First-principles data

| Compound | Symmetry | Case | Theory | Remark | Result |
|---|---|---|---|---|---|
| ordered InAs$_{0.25}$P$_{0.75}$ | P$\bar{4}$3m | point defect $\mathrm{F_{i}}$, an ordered alloy, with the pure elements as reservoirs | r2SCAN+rVV10 with HSE06 band edges | a lower state may be missing; not checked against measurements | formation energy with the Fermi level at midgap -2.79 eV; stable charge state q at midgap E$_{F}$ -1 e |
| bcc Mo Σ3(111)[1$\bar{1}$0] STGB (interstitial N at the boundary) | - | one N atom per 0.17 nm² of boundary, pulled along its normal at 0 K with the lateral lattice held, 30-site bicrystal 4.5 Å across at its narrowest with boundaries 14 Å apart, strain counted from the clean bicrystal's length | DFT-r2SCAN | not fully relaxed | largest void radius at 21% strain (measured to the nearest nucleus) 2.6 Å; largest lateral slip between neighbouring atoms (at 21% strain) 1.6 Å |
| gaseous Rh(acac)(CO) | - | name: (acetylacetonato)(carbonyl)rhodium | r2SCAN-D4//ωB97X-D3(BJ) | not checked against measurements | first vertical ionization energy 7.53 eV; adiabatic ionization energy 7.48 eV; vertical electron affinity 1.24 eV; adiabatic electron affinity 1.60 eV; E(neutral) − E(anion) at the anion's equilibrium geometry 2.22 eV |
| one added water molecule (whole or as two hydroxyls) in amorphous In-Zn oxide (In:Zn = 2:1) | - | at a site beside a void where it rests at charge 0 as two hydroxyls, with O bonded to Zn at 1.94 Å, In at 2.18 Å, Zn at 2.23 Å, and O bonded to Zn at 2.20 Å, In at 2.20 Å, In at 2.21 Å, Fermi level at the conduction band minimum, against water vapour | HISS | a learned potential made the glass; not checked against measurements, and a related check on crystals missed; without dispersion; one site in one model | defect formation energy, q = 0 -0.64 eV |
| bare W(100) | - | one impact of a neutral 25 eV He atom, incident along the normal, on a line that passes 1.08 Å from W at the top and 1.44 Å from W 1.5 Å below the top, slab at 0 K | r2SCAN molecular dynamics | one trajectory, not a mean | total kinetic energy of the atoms remaining at the end of the 105 fs trajectory 1.52 eV; change in potential energy ΔU at the end of the trajectory, t = 105 fs 2.67 eV; energy dissipated by the damping representing the surrounding solid by the end of the 105 fs run 0.30 eV |
| [VO(C$_{2}$O$_{4}$)(OH)(H$_{2}$O)$_{2}$](aq) | - | distorted octahedral, singlet, ligand bound by 2 carboxyl O; ligand, in any protonation state: oxalate | B3LYP-D4/C-PCM with no outer waters | - | max. harmonic vib. freq. 3828 cm-1 |
| 4H-SiC | P6$_{3}$mc | point defect $\mathrm{Ti_{Si}}$, 4H polytype, quasi-cubic (k) Si site, neutral, 1e20 defects/cm³ | r2SCAN + T-matrix and Boltzmann transport | this method missed its lab check | average inverse relaxation time for phonon-defect scattering at 2 THz (mass term only) 0.037 ns⁻¹; average inverse relaxation time for phonon-defect scattering at 3 THz (mass term only) 0.21 ns⁻¹; average inverse relaxation time for phonon-defect scattering at 4 THz (mass term only) 0.80 ns⁻¹; average inverse relaxation time for phonon-defect scattering at 6 THz (mass term only) 7.5 ns⁻¹; average inverse relaxation time for phonon-defect scattering at 8 THz (mass term only) 58 ns⁻¹; average inverse relaxation time for phonon-defect scattering at 12 THz (mass term only) 33 ns⁻¹ |
| OH- and NH-terminated β-Si$_{3}$N$_{4}$(0001) (6.0 OH/nm², 6.0 NH/nm²) | - | (1,3-cyclohexadiene)(p-cymene)ruthenium adsorbed, 1.50 nm² cell | r2SCAN+rVV10 | the slab has a lower form | closest Ru···H contact, Ru of the molecule to H of the surface 2.68 Å; adsorbate net charge from Bader analysis 0.07 e |
| diamond-cubic Ge | - | point defect $\mathrm{Ca_{Ge}}$, charge -2, Ca relaxed off the site, like an interstitial beside a vacancy, no free-carrier scattering, 1e20 defects/cm³ | r2SCAN + T-matrix and Boltzmann transport | this method missed its lab check on dopants that give free carriers | lattice thermal conductivity κ$_{L}$ at 300 K in the mass-only approximation for defect scattering 56.8 W/(m·K); lattice thermal conductivity κ$_{L}$ at 300 K including only the force-constant perturbation of the defect 24.0 W/(m·K) |
| adsorbate-free CoSi$_{2}$(111) cut to expose an intact Si-Co-Si sandwich layer | - | N atom (bonded to N) of intact adsorbed N2, coverage 0.91 per nm² | r2SCAN ΔSCF on r2SCAN+rVV10 geometries | not checked against measurements | N 1s binding energy shift relative to N bonded to N in gas-phase N$_{2}$, after adding the work function of the adsorbate-free surface -5.80 eV; N 1s XPS shift, initial-state part (ref. N bonded to N in N$_{2}$ gas, Φ of adsorbate-free surface added) 0.24 eV; core-hole screening component of the N 1s XPS shift relative to N-bonded N in gaseous N$_{2}$ after adding the work function of the surface without the adsorbate -6.04 eV |
| wurtzite AlN doped with 8.33% Dy on the cation sites | - | stress-free, one quasi-random Al44Dy4N48 cell, lowest unconstrained path found for polarization reversal in 48 formula units | HSE06 on r2SCAN+rVV10 geometries | not checked against measurements | polarization switching barrier 69.3 meV per formula unit |
| interstitial O near the interface of SiO2 on Si3N4 | - | 1.9 Å into the amorphous SiO2 from interface 1, bonded to 2 Si at charge +2, bonded to 2 Si at charge -2 | DFT-HSE06 | one site in one model; the defect moves or rebonds away from this site; this method missed its lab check | 14N isotropic hyperfine interaction at the main spin-bearing atom, charge state +1 22.5 MHz |
| zinc and tantalum co-doped zinc blende GaN, 33.3 at.% Zn and 16.7 at.% Ta on the cation sublattice | - | stress-free, one quasi-random Ga24Zn16Ta8N48 cell | r2SCAN+rVV10 | - | V per cation 24.00 Å³ |
| reaction CHCHCHCC* → CHCHCH* + C2* on Si-terminated PtSi(011) (axes b < a < c) | - | - | r2SCAN+rVV10//rev-vdW-DF2 | the same calculation in rev-vdW-DF2 missed its lab check; the surface itself rearranges | activation energy (E$_{a}$) relative to the adsorbed reactant state 2.16 eV |
| the reaction cyclo[C(CC)CHCHC(CH)CHCH]* + O* → cyclo[C(C)CHCHC(CC)CHCH]* + OH* on Ru(0001) | - | - | harmonic transition-state theory on RPBE//rev-vdW-DF2 | - | log10 k$_{fwd}$ (s⁻¹ per site, unit coverages) at 200 °C -1.4; log10 k$_{fwd}$ (s⁻¹ per site, unit coverages) at 300 °C 1.2; log10 k$_{fwd}$ (s⁻¹ per site, unit coverages) at 400 °C 3.0; base-10 logarithm of the per-site reverse rate constant in s⁻¹ at 300 °C and unit coverages 5.1 |
| RuCl₃ adsorbate on Ru/Si-terminated RuSi(110) in the CsCl structure | - | - | rev-vdW-DF2 | this method missed its lab check on binding energies | free energy of adsorption with harmonic vibrational contributions at 200 °C and 10 Pa -2.83 eV; free energy of adsorption with harmonic vibrational contributions at 300 °C and 10 Pa -2.52 eV; free energy of adsorption with harmonic vibrational contributions at 400 °C and 10 Pa -2.21 eV |